Simulation summary

formula, method, remark, result
single Ru adatom on Ru(0001) with a 3:1 Ru:Bi mixed surface layer, r²SCAN+rVV10, this method missed its lab check on metal adatoms; the program warned about an electronic state; the slab's magnetism may be an artefact; the clean slab's structure differs between functionals; the added element's arrangement is assumed, energy of adsorption from the free atom (negative for stable adsorption) -4.736 eV
gas-phase dissociative electron attachment e⁻ + GaMe(NCO) → GaMe + NCO⁻, r²SCAN-D4//ωB97X-D3(BJ), not checked against measurements, thermochemical threshold at 0 K -0.33 eV